First-principles data

Formula; Case; Method; Remark; Adsorption energy (negative if bound) [eV]
PCl₃ on amorphous Al₂O₃ with 7.2 OH/nm²; molecular adsorption, coverage 0.90 nm⁻²; RPBE-D3//r2SCAN+rVV10; "not checked against measurements; one small patch, and a learned potential made the glass; the surface is metastable, as it has a lower form; at best metastable, as a reacted form is lower in r2SCAN+rVV10"; -0.66
Si₂Cl₆ on Si(110) terminated by one H atom per surface Si atom; molecular adsorption, coverage 0.80 nm⁻²; rev-vdW-DF2//r2SCAN+rVV10; not checked against measurements; -0.38
H₂O adsorbed on α-quartz SiO₂(0001) with 9.7 × 10¹⁴ geminal silanols per cm²; molecular adsorption, coverage 0.70 nm⁻²; RPBE-D3//r2SCAN+rVV10; the same calculation in r2SCAN+rVV10 missed its lab check; -0.38
tricarbonyl(2,3-dimethylbutadiene)ruthenium adsorbed on amorphous HfO2 with 6.7 OH per nm²; molecular adsorption, coverage 0.84 nm⁻²; ωB97M-V//r2SCAN+rVV10; "not checked against measurements; one small patch, and a learned potential made the glass"; -1.18